DFT results

Q: What does r2SCAN give for Ir$_{2}$LaP (space group Cmcm, orthorhombic)?
A: The unscreened free-carrier plasma energy ħω_p is 3.26 eV, the lowest principal unscreened plasma frequency is 2.53 eV, the first (lowest) plasmon energy is 15.64 eV, the opaque-surface solar absorptance α$_{sol}$ is 50 %, the daylight transmittance of a 10 nm film is 23 % and the hyperbolic window width is 0.00 eV.

Q: What does r2SCAN give for BiInO$_{6}$Ta (space group P4$_{2}$nm, tetragonal)?
A: The unscreened free-carrier plasma energy ħω_p is 2.29 eV, the lowest principal unscreened plasma frequency is 0.75 eV, the first (lowest) plasmon energy is 1.20 eV, the energy width of the transparent range above the plasmon is 0.41 eV, the opaque-surface solar absorptance α$_{sol}$ is 74 % and the daylight transmittance of a 10 nm film is 67 %.

Q: What does r2SCAN give for AgAlZn$_{4}$ (space group C2/c, monoclinic)?
A: The unscreened free-carrier plasma energy ħω_p is 7.21 eV, the lowest principal unscreened plasma frequency is 6.82 eV, the first (lowest) plasmon energy is 11.84 eV, the Q$_{LSP}$ (−ε′/ε″) at 633 nm is 0.45, the opaque-surface solar absorptance α$_{sol}$ is 24 % and the daylight transmittance of a 10 nm film is 10 %.

Task: estimate the r2SCAN result for AuFe$_{2}$V$_{2}$ (space group P4/mbm, tetragonal).
Answer: unscreened free-carrier plasma energy ħω_p 3.26 eV, lowest principal unscreened plasma frequency 2.63 eV, first (lowest) plasmon energy 11.74 eV, opaque-surface solar absorptance α$_{sol}$ 39 %, daylight transmittance of a 10 nm film 17 % and hyperbolic window width 0.00 eV

Q: What does r2SCAN give for TiPdAuZn (space group F-43m)?
A: The unscreened free-carrier plasma energy ħω_p is 4.72 eV, the first (lowest) plasmon energy is 11.75 eV, the opaque-surface solar absorptance α$_{sol}$ is 43 %, the daylight transmittance of a 10 nm film is 29 % and the absorptive part ε$_{2}$ of the interband dielectric function averaged from 800 to 2500 nm is 32.

Q: What does r2SCAN give for Pd$_{2}$RhSc$_{5}$ (space group Pbam, orthorhombic)?
A: The unscreened free-carrier plasma energy ħω_p is 2.24 eV, the lowest principal unscreened plasma frequency is 1.86 eV, the first (lowest) plasmon energy is 11.94 eV, the Q$_{LSP}$ (−ε′/ε″) at 633 nm is 0.21, the opaque-surface solar absorptance α$_{sol}$ is 45 % and the daylight transmittance of a 10 nm film is 34 %.

Q: What does r2SCAN give for NiSe$_{3}$Te (space group C2/m, monoclinic)?
A: The unscreened free-carrier plasma energy ħω_p is 2.51 eV, the lowest principal unscreened plasma frequency is 2.17 eV, the first (lowest) plasmon energy is 19.21 eV, the Q$_{LSP}$ (−ε′/ε″) at 633 nm is 0.05, the opaque-surface solar absorptance α$_{sol}$ is 43 % and the daylight transmittance of a 10 nm film is 25 %.

Task: estimate the r2SCAN result for AlMn$_{2}$Ti (space group P4/mmm, tetragonal).
Answer: unscreened free-carrier plasma energy ħω_p 3.00 eV, lowest principal unscreened plasma frequency 0.21 eV, first (lowest) plasmon energy 16.86 eV, opaque-surface solar absorptance α$_{sol}$ 47 %, daylight transmittance of a 10 nm film 23 % and hyperbolic window width 0.10 eV

Q: What does r2SCAN give for Co$_{6}$MoV (space group P4/mmm, tetragonal)?
A: The unscreened free-carrier plasma energy ħω_p is 3.60 eV, the first (lowest) plasmon energy is 13.45 eV, the Q$_{LSP}$ (−ε′/ε″) at 633 nm is 0.08, the opaque-surface solar absorptance α$_{sol}$ is 31 %, the daylight transmittance of a 10 nm film is 8 % and the hyperbolic window width is 0.00 eV.

Task: estimate the r2SCAN result for AgPd$_{9}$Ta$_{2}$ (space group P4/mmm, tetragonal).
Answer: unscreened free-carrier plasma energy ħω_p 3.12 eV, lowest principal unscreened plasma frequency 2.20 eV, first (lowest) plasmon energy 8.96 eV, opaque-surface solar absorptance α$_{sol}$ 40 %, daylight transmittance of a 10 nm film 11 % and hyperbolic window width 0.00 eV

Q: What does r2SCAN+rVV10 give for rock-salt BiSc?
A: The unscreened free-carrier plasma energy ħω_p is 2.57 eV, the first (lowest) plasmon energy is 15.37 eV, the opaque-surface solar absorptance α$_{sol}$ is 53 %, the daylight transmittance of a 10 nm film is 25 % and the absorptive part ε$_{2}$ of the interband dielectric function averaged from 800 to 2500 nm is 13.

Q: What does r2SCAN give for Ga$_{9}$Ru$_{5}$Sm$_{2}$ (space group I4/mmm, tetragonal)?
A: The unscreened free-carrier plasma energy ħω_p is 2.33 eV, the lowest principal unscreened plasma frequency is 2.19 eV, the first (lowest) plasmon energy is 17.05 eV, the opaque-surface solar absorptance α$_{sol}$ is 50 %, the daylight transmittance of a 10 nm film is 25 % and the hyperbolic window width is 0.00 eV.